{"compound": "Fe5Ni4Cu", "space_group": "P-1", "method": "r²SCAN", "formation energy from the elements [eV atom⁻¹]": -0.02}
{"compound": "MgCrVS4", "space_group": "Imma", "method": "r²SCAN", "elastic constant C44 [GPa]": 17.6, "elastic constant C55 [GPa]": 37.0, "elastic constant C66 [GPa]": 16.8}
{"compound": "CsCaCuH4", "space_group": "P2_1/m", "method": "r²SCAN", "elastic constant C44 [GPa]": 11.0, "elastic constant C55 [GPa]": 7.3, "elastic constant C66 [GPa]": 17.2, "elastic constant C15 [GPa]": -3.8, "elastic constant C25 [GPa]": 2.1, "elastic constant C35 [GPa]": -6.1}
{"compound": "BaIrZn2In", "space_group": "P4/mmm", "method": "r²SCAN", "density of states at the Fermi level with spin-orbit coupling [per eV per atom]": 0.42}
{"compound": "Ce5YN6", "space_group": "C2/m", "method": "r²SCAN", "N 2p orbital occupancy per atom": 3.9, "occupied N 2p band centre relative to EF [eV]": -2.92}
{"compound": "C10H6Cl6HgN2", "space_group": "P-4b2", "method": "r2SCAN+rVV10", "C–H nearest-neighbor distance [angstrom]": 1.08, "C–N nearest-neighbor distance [angstrom]": 1.33, "minimum C–C interatomic distance [angstrom]": 1.39, "C–Cl nearest-neighbor distance [angstrom]": 1.73, "Hg–N nearest-neighbor distance [angstrom]": 2.38, "H–Cl nearest-neighbor distance [angstrom]": 2.59}
{"compound": "La5Ge2Bi2", "space_group": "Cmce", "method": "r2SCAN+rVV10", "shear modulus μ [GPa]": 15.6, "modulus of elasticity [GPa]": 42.2, "transverse contraction ratio": 0.36, "density [g/cc]": 7.23, "bulk modulus (K) [GPa]": 48.5, "universal anisotropy index A^U": 17}
{"compound": "Ti2CrNi", "space_group": "P4/mmm", "method": "r²SCAN", "plasma energy ħω_p [eV]": 4.43, "Fermi velocity vF (rms) [×10⁵ m/s]": 3.46, "electrical resistivity times electron MFP [×10⁻¹⁶ Ω m²]": 9.43, "minimum unscreened plasma frequency [eV]": 3.87, "maximum Drude plasma frequency [eV]": 4.69, "resistivity × MFP along the best axis [×10⁻¹⁶ Ω m²]": 8.54}